Calculated properties

When the (100) face of TiCoSi in #62 (thickness t = 12.2 Å) is calculated with DFT (PBE), the average distance from each atom to its closest neighbor is 2.357 Å, the film thickness (nucleus to nucleus) is 12.07 Å and the shortest interatomic distance is 2.195 Å. When the (11-20) surface of Mg2Sn2As3 in R3m (8.1 Å film) is calculated with DFT (r2SCAN) (remark: doubtful: it includes the strain energy of another functional's geometry), the surface energy σ is 0.3 J/m^2.